{"compound": "Zr3Se4", "space_group": "C2/m", "method": "DFT-r2SCAN", "density of states within about 0.2 eV of the Fermi energy [states/eV per atom]": 0.533}
{"compound": "V2MoSi", "space_group": "Ama2", "system": "(110) surface, 5.8 Å film", "method": "DFT-r2SCAN", "density of states within about 0.2 eV of the Fermi energy [states/eV per atom]": 1.077}
{"compound": "B20 PtAl", "system": "(001) slab, slab thickness = 7.3 Å", "method": "vdW-DF2", "density of states within about 0.2 eV of the Fermi energy [states/eV per atom]": 0.345}
{"compound": "Sr2IrN2", "space_group": "I4/mmm", "system": "(001) slab, slab thickness = 18.6 Å", "method": "vdW-DF-cx", "density of states within about 0.2 eV of the Fermi energy [states/eV per atom]": 0.747}
{"compound": "Y2GeAs", "system": "(010) film, about 11 Å thick (on the ordered crystal's own axes), with Sc for the outermost Y", "method": "DFT-r2SCAN", "density of states within about 0.2 eV of the Fermi energy [states/eV per atom]": 0.435}
{"compound": "Co3Al4", "space_group": "R3m", "system": "(11-20) slab, slab thickness = 4.1 Å", "method": "DFT-HSE06", "density of states within about 0.2 eV of the Fermi energy [states/eV per atom]": 0.220, "spin polarization around the Fermi energy [%]": 43.25, "largest on-site spin moment [μB]": 2.055}
{"compound": "Mg2Zr2Ti", "space_group": "I4/mmm", "method": "SCAN+rVV10", "density of states within about 0.2 eV of the Fermi energy [states/eV per atom]": 0.618}
{"compound": "Zr2TiN", "space_group": "Immm", "system": "(010) slab, slab thickness = 6.1 Å", "method": "DFT-HSE06", "density of states within about 0.2 eV of the Fermi energy [states/eV per atom]": 0.534}